Co2CsF9Ra2 [R3m]; r2SCAN+U; magnetic moment: 0.00 μB/atom
MgMn4Nb4O24Ta4 [P1]; r2SCAN+U; magnetic moment: 0.00 μB/atom
NiPt3Te8 [C2/m]; r2SCAN+rVV10; magnetic moment: 0.06 μB/atom
EuF7Rb3 [Cm]; r2SCAN; magnetic moment: 0.45 μB/atom